formula; symmetry; system; theory; remark; result
4H-silicon carbide; P63mc; complex formed by P at the C position and Mg at the Si position, 4H polytype, charge 0, spin 1/2, on the quasi-cubic site of C and the quasi-cubic site of Si, about Cs symmetry, nucleus: C with 3 Si at 1.85 to 1.88 Å and 1 Mg at 2.13 Å, with the most spin; r²SCAN on HSE06 geometries; in a test radical the isotropic part was over 25% off the all-electron value; "A_iso(¹³C) 81.6 MHz; axial component b of the carbon-13 hyperfine tensor (A∥ = a + 2b) 49.6 MHz"
cubic diamond (carbon); -; substitutional Cr atom, charge -1, spin 1/2, about D2d symmetry, nucleus: C with 4 C at 1.53 to 1.55 Å, 3.91 Å from the atom with the most spin, mean of 4 alike; PBEsol on HSE06 geometries; -; "A_iso(¹³C) 1.34 MHz; axial component b of the carbon-13 hyperfine tensor (A∥ = a + 2b) 0.48 MHz; spin density integrated over the atom's Voronoi cell 0.002 electrons"